Simulation summary

Crystal  Functional  Remark  Thermodynamic threshold (T = 0 K) [eV]
gas-phase ion-pair formation e⁻ + GeMeBr → GeBr⁺ + CH3⁻ + e⁻  CCSD(T)//ωB97X-D3(BJ)  not checked against measurements  9.93
gas-phase dissociative ionization e⁻ + SnH3(OSiMe3) → SnH2(OSiMe3)⁺ (rearranged) + H + 2 e⁻  PBE0-D3(BJ)//ωB97X-D3(BJ)  not checked against measurements  9.44